trigonal CrHfAs₂ (space group P3̄m1, #164) by r2SCAN -> K0 106 GPa
monoclinic Ni₂Mg₃Si₄ (space group C2/m, #12) by r2SCAN -> K0 98 GPa
monoclinic CoCaSr (space group C2/m, #12) by r2SCAN+rVV10 -> K0 19 GPa
orthorhombic Rh₃TiHf₄ (space group Pmmm, #47) by r2SCAN -> K0 162 GPa
hexagonal Mn₆ScSi₆ (space group P6/mmm, #191) by r2SCAN -> K0 164 GPa
monazite-type calcium selenate by r2SCAN -> K0 70 GPa
tetragonal Ga₄Zn₃CuY₂ (space group P4̄m2, #115) by r2SCAN -> K0 90 GPa
tetragonal RhNiBaP₂ (space group I4̄m2, #119) by r2SCAN -> K0 80 GPa
monoclinic C₁₂H₂₂Br₂ (space group C2/c, #15) by r2SCAN+rVV10 -> K0 12 GPa
tetragonal ErS₂ (space group P4/nmm, #129) by r2SCAN -> K0 102 GPa
orthorhombic ZnPt₂Ni (space group Cmmm, #65) by r2SCAN -> K0 213 GPa
tetragonal AuIrLaGe₂ (space group P4/nmm, #129) by r2SCAN -> K0 130 GPa
tetragonal Al₂Pt₂PdFeTi₂ (space group P4̄m2, #115) by r2SCAN -> K0 186 GPa
cubic CuPd₆Sc (space group Fm3̄m, #225) by r2SCAN -> K0 165 GPa
Mn5Ti3O16 (space group Cm) by r2SCAN+U -> K0 146 GPa
rhombohedral InZnAsTe (space group R3m, #160) by r2SCAN+rVV10 -> K0 56 GPa